Calculated properties

crystal	system	theory	binding energy of the two layers [J/m²]
carbon	two-dimensional crystal, untwisted bilayer, C facing a hollow of the other layer	r²SCAN+rVV10	0.343